Computed values

Within HSE06, CuMg$_{2}$Sr$_{2}$BaLiP$_{4}$ (P3) is found to have a calculated lowest direct bandgap of 1.79 eV, a calculated energy gap including spin-orbit interaction of 1.28 eV, a ρ of 3.64 g cm⁻³ and a ΔE vs. competing phases of 20 meV atom⁻¹.
Within r²SCAN, RuZn$_{6}$Hg$_{10}$LiO$_{18}$ (P1) is found to have a shear modulus of 15 GPa and a modulus of elasticity of 40 GPa.
Within r²SCAN, potassium manganese sulfide (KMnS$_{2}$) (C2/m) is found to have a largest atom-resolved magnetic moment of 4.02 μ_B, a magnetisation μ$_{0M}$ of 0.00 T and an energy of the lowest non-ferromagnetic order relative to the ferromagnetic state of -209 meV per magnetic atom.
Within HSE06, Be$_{4}$TeO$_{7}$ (P6$_{3}$mc) is found to have a calculated band gap E$_{g}$ of 4.65 eV.